DFT results

Compound	Symmetry	System	Method	Remark	Result
bare zinc-blende ZnS(110)	-	etch step SOCl2(g) → Cl (on 1 Zn) + SOCl (on 1 S) (SOCl2 breaking its S-Cl bond), 1.22 nm² cell	r²SCAN+rVV10	not checked against measurements; the saddle may be that of another motion	activation barrier (from the adsorbed state) 0.31 eV; transition-state energy (relative to the separated reactants) -0.43 eV; reverse barrier 0.09 eV; overall barrier (largest rise from any state to a later one) 0.31 eV
3C-SiC:O (F-43m, [O] = 3.0×10²¹ cm⁻³, 6.25% of Si sites)	-	periodic array of neutral dopants, at the undoped r2SCAN lattice, site symmetry mm2, no spin-orbit coupling	DFT-r2SCAN	not checked against measurements	shift on doping of the lowest level into which the conduction band edge splits (minority spin) 0.348 eV; spectral weight of the lowest level into which the conduction band edge splits (minority spin) 29 %; shift on doping of the second-lowest level into which the conduction band edge splits (minority spin) 0.402 eV; spectral weight of the second-lowest level into which the conduction band edge splits (minority spin) 53 %
H/Si(110) (H-capped everywhere but the reacting site)	-	band of the umbrella of SnH3 bonded to Si (one mode per cell) at the reacting site after the step SnH4(g) → SnH3* + H* (at two bonded surface atoms (bare Si and bare Si)), 1.3 nm² cell	r²SCAN+rVV10	the product may have lower forms	harmonic wavenumber 667 cm-1; harmonic wavenumber with D in place of H 481 cm-1
amorphous In-Zn oxide (In:Zn = 1:3)	-	O atom (bonded to 1 In and 3 Zn; 2.81 Å from the defect) at an O vacancy with one H 4.1 Å away (charge -1; as H on metal; the missing O was bonded to 1 In and 3 Zn; the metals nearest to the vacant site are In at 1.4 Å, Zn at 1.8 Å, Zn at 2.1 Å, Zn at 2.7 Å and Zn at 3.3 Å)	DFT-r2SCAN	not checked against measurements; a learned potential made the glass; it may ionize in a larger cell; metals trap two of the electrons, and in HSE06 such forms are almost never as stable as charge +1; without the cell's charged background, about 0.2 eV higher per unit of positive charge; with the core hole its sign may differ	initial-state O 1s binding-energy shift (relative to its element's mean in the defect-free film) 0.19 eV; initial-state O 1s binding-energy shift (relative to the same atom without the defect) 0.21 eV
oxidation of the Si–H bond in the silicon cluster model Si(SiH3)F2–H by aqueous H2SO5	-	3 further explicit waters, etchant at 1 mol/L, its parts already together, multistep oxidation	ωB97M-V/C-PCM//B3LYP-D4	this method missed its lab check	Gibbs energy barrier at 25 °C (largest rise from the reactants or any minimum reached first) 112.2 kJ/mol; log10 of the Eyring rate per bond in s⁻¹ (25 °C, 1 mol/L of preassociated etchant) -6.9
Ta4N5	I4/m	interstitial Li	DFT-r2SCAN	not checked against measurements	solution energy (against bulk Li) -1.17 eV
CH3CH2I* → CH2CH2I* + H* on Rh(111) precovered with 1.3 hfac nm⁻²	-	1.57 nm² cell, hfac: hexafluoroacetylacetonate	harmonic transition-state theory on r²SCAN+rVV10//rev-vdW-DF2	the same calculation in rev-vdW-DF2 missed its lab check on clean surfaces' barriers; an adsorbed state may be short-lived; the slab's lower magnetic state isn't used; further bonds break past the saddle	log10 of the backward rate constant in s⁻¹ (300 °C, per site at unit coverages) 8.0
amorphous In-Ga-Zn oxide (In:Ga:Zn = 1:1:2)	-	Ga atom (neighbours O at 1.87, 1.94, 1.95, 1.96 and 2.06 Å; nearest metal Ga at 2.77 Å), defect-free, quenched sample 8	r²SCAN ΔSCF	not checked against measurements; a learned potential made the glass	core-level Ga 2p binding-energy shift (relative to its element's mean in the defect-free film) -0.02 eV
β-silicon nitride	-	pair made of silicon-site hafnium and silicon-site carbon (HfSi–CSi), charge -3, spin 1/2, about C1 symmetry, nucleus: Hf with 5 N at 2.03 to 2.32 Å, part of the defect, 3.17 Å from the atom with the most spin	r²SCAN on HSE06 geometries	-	net spin on the atom (in its Voronoi cell) 0.068 electrons
disilicon dinitride oxide (Si2N2O)	#36	silicon-site manganese (MnSi), net spin 2 μB at charge +1 and 3 μB at charge 0	DFT-r2SCAN	such values missed their lab check	relaxation energy (charge +1, from the geometry of charge 0) 0.85 eV; Huang Rhys factor (charge +1, from the geometry of charge 0) 16; effective phonon energy (charge +1, along the +1/0 configuration coordinate) 43 meV; relaxation energy (charge 0, from the geometry of charge +1) 0.91 eV; Huang Rhys factor (charge 0, from the geometry of charge +1) 17; effective phonon energy (charge 0, along the +1/0 configuration coordinate) 45 meV
amorphous SiO2 with 4.1 F atoms/nm²	-	Cl atom (bonded to Al) of intact adsorbed AlMe2Cl, coverage 0.69 per nm²	r²SCAN ΔSCF on r²SCAN+rVV10 geometries	not checked against measurements; one small patch, and a learned potential made the glass; the surface is metastable, as it has a lower form; at best metastable, as a reacted form is lower	core-level Cl 2p3/2 binding-energy shift (relative to Cl bonded to Al in gaseous AlMe2Cl) -0.90 eV; initial-state part of the Cl 2p3/2 shift (relative to Cl bonded to Al in gaseous AlMe2Cl) -0.10 eV; final-state (screening) part of the Cl 2p3/2 shift (relative to Cl bonded to Al in gaseous AlMe2Cl) -0.80 eV
LaAlO3 (amorphous)	-	reaction Al-O + H2O → Al-OH + H-O of one molecule with one Al-O bond, at one 1.78 Å bond picked as typical, with the attacked Al bonded to 4 O, and the leaving O to 2 Al and 1 La at angles of 114° and 122° to the bond	r²SCAN+rVV10	barely checked against measurements; a learned potential made the glass; other bonds change too; probably about 0.2 eV too low, to judge by coupled cluster on molecules; the search is unsure in glasses with a metal; includes the molecule's move from another atom, where it may react more easily	activation barrier (from the molecule's lowest state beside the bond) 1.57 eV
gaseous ScCl3(thf)	-	name: trichloro(tetrahydrofuran)scandium	ωB97M-V//ωB97X-D3(BJ)	-	change in the cation's energy on relaxing from the neutral's geometry -0.95 eV
amorphous InGaO_x (In/Ga = 1/5)	-	O atom (bonded to 1 In and 2 Ga; 3.79 Å from the defect) at an O vacancy holding two H (charge +2; as one H on metal and a hydroxyl; the missing O was bonded to 1 In and 2 Ga; nearest metals Ga at 1.8 Å, Ga at 1.9 Å, In at 2.5 Å, Ga at 3.2 Å and Ga at 3.6 Å)	DFT-r2SCAN	not checked against measurements; a learned potential made the glass; without the cell's charged background, about 0.2 eV higher per unit of positive charge; with the core hole its sign may differ	initial-state O 1s binding-energy shift (relative to its element's mean in the defect-free film) 0.05 eV; initial-state O 1s binding-energy shift (relative to the same atom without the defect) 0.26 eV
MFM capacitor at V = 0 (film: Pca21 Hf0.5Zr0.5O2 (111), both electrodes: Ru (0001))	-	6 cation planes thick, ordered alloy, hcp Ru strained to fit the film, abrupt single-domain model, polarization counted from cubic fluorite, with W in place of the metal of the electrode's first plane at its top interface, at the bottom electrode	LDA on r²SCAN+rVV10 geometries	the same calculation in r2SCAN+rVV10 missed its lab check; includes any change in the interface's bonding	change in the electron barrier on polarization switching (pointing away from the electrode minus toward it) -0.26 eV
gas-phase protolysis MgCp2 + HI → MgCpI + CpH	-	-	transition-state theory with Eckart tunneling on r²SCAN-D4//ωB97X-D3(BJ)	the same calculation in ωB97M-V missed its lab check on rates	log10 of the rate constant in cm³ molecule⁻¹ s⁻¹ (100 °C, high-pressure limit) -15.5; log10 of the rate constant in cm³ molecule⁻¹ s⁻¹ (200 °C, high-pressure limit) -14.9; log10 of the rate constant in cm³ molecule⁻¹ s⁻¹ (300 °C, high-pressure limit) -14.5; log10 of the rate constant in cm³ molecule⁻¹ s⁻¹ (400 °C, high-pressure limit) -14.2